Crystal, Space group, Method, Remark, Result
rhombohedral RbLi₂Sb, R3̄m, LDA, -, hole effective mass (harmonic mean over directions) 0.263 m_e
tetragonal La₃O₄Cl, P4/mmm, SG4, doubtful, hole effective mass (harmonic mean over directions) 1.880 m_e
Na2Ag2Cl3Br, P4/mmm, WC, -, hole effective mass (harmonic mean over directions) 0.573 m_e
orthorhombic Ca₄MgTe₅, Immm, PBEsol, -, hole effective mass (harmonic mean over directions) 0.338 m_e; polycrystalline shear modulus in the Voigt-Reuss-Hill approximation 25.66 GPa; Young's modulus (Voigt–Reuss–Hill average) 63.94 GPa; frequency of the highest optical mode at Γ in the computed cell 214.1 cm⁻¹; VRH Poisson's ratio 0.246; longitudinal wave speed cL in a polycrystal 4.097 km/s